r2SCAN on HSE06 geometries predicts that the point defect O_i in InGaZnO4 (P2/m) (Ga and Zn ordered in rows, charge -1, spin 1/2, about Cs symmetry, nucleus: In with 6 O at 2.12 to 2.24 Å, 5.96 Å from the atom with the most spin, mean of 2 alike) (remark: this charge is never the stable one; the state is in doubt; the isotropic part lacks core polarization) has an isotropic hyperfine coupling constant a_iso for ¹¹⁵In of -8.86 MHz and an axial hyperfine parameter b for indium-115 (with A∥ = a + 2b) of 1.14 MHz.
r2SCAN on HSE06 geometries predicts that Na on In's site in bixbyite In2O3 (Ia-3) (charge -1, spin 1/2, on the In site with 6 O at a mean 2.18 Å, about C1 symmetry, nucleus: In with 6 O at 2.08 to 2.40 Å, 2.4 Å from the atom with the most spin) (remark: this charge is never the stable one; the isotropic part lacks core polarization) has an isotropic hyperfine coupling constant a_iso for ¹¹⁵In of -225 MHz and an axial hyperfine parameter b for indium-115 (with A∥ = a + 2b) of 2.44 MHz.